Calculations on BaSbO$_{3}$ (space group R$\bar{3}$) with N12-SX yield a conduction-band effective mass of 0.30 m₀.
Calculations on Sc$_{4}$Ga$_{2}$Ge$_{3}$O$_{15}$ (space group Cc) with GGA-PBEsol yield a conduction-band effective mass of 0.46 m₀.